Q: What does WC give for tetragonal SnPbS2 in P4/mmm, #123 (remark: doubtful: it includes the strain energy of another functional's geometry)?
A: The ΔH_mix relative to PbS (Fm-3m) and SnS (Fm-3m) is 7.914 meV per atom.

Q: What does MEAM (force field) give for the (001) surface of rock-salt TiN in Fm-3m (6.4 Å film)?
A: The surface energy is 1.3 J/m².

Task: estimate the DFT (r2SCAN) result for monoclinic Y2Sc3InN6 in Pm, #6.
Answer: E_f -1.6 eV/atom

Task: estimate the DFT (r2SCAN) result for monoclinic Mg3BeO4 in Cm, #8 (remark: doubtful: it includes the strain energy of another functional's geometry).
Answer: ΔH_mix relative to BeO (P63mc) and MgO (P63mc) 108.3 meV per atom

Q: What does PET-OMat-S (machine-learned potential) give for hexagonal RhCo in P-6m2, #187?
A: The Voigt–Reuss–Hill shear modulus is 107.5 GPa, the Hill-averaged Young's modulus is 256.8 GPa, the elastic tensor component C11 is 298.4 GPa, the elastic tensor component C12 is 62.96 GPa, the elastic tensor component C13 is 56.02 GPa and the elastic tensor component C33 is 312.1 GPa.

Q: What does DFT-PBE give for kesterite CZTS?
A: The lattice parameter along the a axis is 5.477 Å and the unit cell dimension c is 10.93 Å.
Measurements on it find a = 5.434, c = 10.868 Å (kesterite, powder, X-ray diffraction).

Q: What does revTPSS give for ScAl3N4 in Pm-3m (remark: doubtful: it includes the strain energy of another functional's geometry)?
A: The ΔH_mix relative to ScN (Fm-3m) and AlN (Fm-3m) is 182.1 meV per atom.

Q: What does DFT-PBE give for the (11-20) facet of rhombohedral Cd2SSe in R3m, #160 (thickness t = 4.3 Å)?
A: The surface energy is 0.2 J/m².

Task: estimate the DFT (LDA) result for a Zn(Cu) center (6-fold site) in cubic Ti4Cu2O in F-43m, #216 (substituted fraction x = 1/8).
Answer: density of states within about 0.4 eV of the Fermi energy 1.029 states/eV per atom

Q: What does DFT-PBE give for lautite (CuAsS)?
A: The density of states within about 0.4 eV of the Fermi energy is 0.105 states/eV per atom.

Q: What does PBEsol+D3(BJ) give for the (11-20) facet of trigonal Zn2STe in P3m1, #156 (thickness t = 8.1 Å)?
A: The ionization potential (IP) is 5.5 eV.

Task: estimate the DFT (r2SCAN) result for a Ga(Ge) center (site 1 of 2) in trigonal Pd2Ge in P31m, #157 (substituted fraction x = 1/9).
Answer: density of states within about 0.4 eV of the Fermi energy 0.253 states/eV per atom

Task: estimate the rigid-ion Morse (force field) result for the (010) facet of orthorhombic Ti2SnGeO8 in Immm, #71 (thickness t = 9.8 Å).
Answer: surface energy 1.8 J/m²

Q: What does DFT (r2SCAN) give for the (100) facet of tetragonal V3B2 in P4/mbm, #127 (thickness t = 11.4 Å)?
A: The work function is 4.1 eV.

Q: What does hybrid DFT (HSE06) give for the (100) surface of HgGeSe2 in Pmn21 (3.9 Å film)?
A: The E_vac − E_CBM is 5.2 eV.

Q: What does DFT-PBE give for the (110) surface of TiMoSi4 in F222 (6.1 Å film)?
A: The density of states within about 0.2 eV of the Fermi energy is 0.619 states/eV per atom.

Q: What does DFT (r2SCAN) give for hexagonal Au2AgSn3 in P-6m2, #187?
A: The density of states within about 0.4 eV of the Fermi energy is 0.329 states/eV per atom.

Task: estimate the DFT-PBE result for Yb4S3O in Pm-3m.
Answer: mean high-frequency relative permittivity 5.058, polarization-averaged long-wavelength refractive index 2.249 and birefringence Δn (ne − no) 0.000

Task: estimate the DFT-PBE result for the (11-20) facet of rhombohedral AuAgI2 in R3m, #160 (thickness t = 4.6 Å).
Answer: theoretical minimum direct band gap 1.588 eV

Q: What does DFT (LDA) give for a (101) film of TiH2 (about 8 Å thick, with Cl for the outermost H)?
A: The work function is 4.1 eV.

Q: What does DFT-PBE give for the (100) facet of orthorhombic AgCuPdSn in Pmn21, #31 (thickness t = 6.8 Å)?
A: The density of states within about 0.2 eV of the Fermi energy is 0.520 states/eV per atom.

Q: What does PET-OMat-S (machine-learned potential) give for a neutral N(i) center in orthorhombic RbC2N3 in Pbcm, #57 (pure-element reservoirs, 24-atom supercell)?
A: The formation enthalpy is 2.4 eV.

Q: What does r2SCAN+D3(BJ) give for a two-dimensional (2D) nanosheet of tetragonal zirconium silicon telluride in P4/nmm, #129 (1-layer slab)?
A: The mean nearest-neighbor separation is 2.777 Å, the distance between the outermost atomic planes is 7.073 Å and the lattice parameter along the a axis is 3.654 Å.

Task: estimate the hybrid DFT (HSE06) result for Bi substituting for Te in MgCd2ZnTe4 in I-4 (6.25% Bi) (remark: doubtful).
Answer: theoretical largest energy gap near the Fermi level 0.986 eV, net μ_spin per cell 1 Bohr magnetons and maximum local spin moment 0.425 Bohr magnetons